[r2SCAN meta-GGA] Ag4Zn5 (I4/mmm): theoretical VBM–CBM gap = 0.00 eV
[r2SCAN meta-GGA] Sr7CaPt2O12 (R32): B0 = 109 GPa
[r2SCAN+U] Mn11Ta4O21 (P-3c1): energy above the ground-state hull = 12 meV per atom, ρ = 6.50 g/cc, formation energy with SOC = -2.497 eV atom⁻¹
[r2SCAN meta-GGA] W2Fe3Co (P63/mmc): C11 = 386 GPa, C12 = 150 GPa, C13 = 150 GPa, C33 = 442 GPa, C44 = 96.3 GPa
[r2SCAN meta-GGA] Y2AuZn3 (Fmmm): color coordinate L* = 82, a* value = -3, CIE b* = 23, metric chroma C*ab = 23
[r2SCAN meta-GGA] SrZnGaAl2 (Imm2): 3d orbital population per Zn atom (occupied states) = 9.9, Zn 3d-band center vs. EF (occupied states) = -7.51 eV, 4s orbital population per Ga atom (occupied states) = 1.2, Ga 4s-band center vs. EF (occupied states) = -6.74 eV, 4p orbital population per Ga atom (occupied states) = 2.9, Ga 4p-band center vs. EF (occupied states) = -2.55 eV
[r2SCAN meta-GGA] Nb9O21(PO4) (I-4): electron effective mass m* = 1.50 m_0
[r2SCAN+rVV10] CsDyTe4 (P4/nbm) (remark: 4f levels left out): energy above the ground-state hull = 0.0 meV per atom, ρ = 6.09 g/cc, formation energy with SOC = -1.119 eV atom⁻¹
[r2SCAN+rVV10] Fr2LiYbBr6 (Fm-3m) (remark: One compound that might be among its lowest competing phases, Fr3YbBr6 (structure by analogy, space group C2/c, with 40 atoms in its primitive cell), went uncalculated, so the energy above the hull may be too low): energy above the ground-state hull = 0.0 meV per atom
[r2SCAN+rVV10] CuInZrTe3 (Pnma): DOS at the Fermi level (SOC included) = 0.03 per eV per atom
[r2SCAN meta-GGA] CrAl3 (Pm-3m): magnetization = 0.57 T, Fermi-level spin polarization = 4 %
[r2SCAN+rVV10] K2PrInI6 (R3): mean net atomic charge of K from Bader analysis = 0.84 e, mean net atomic charge of Pr from Bader analysis = 1.92 e, mean net atomic charge of In from Bader analysis = 0.66 e, mean net atomic charge of I from Bader analysis = -0.71 e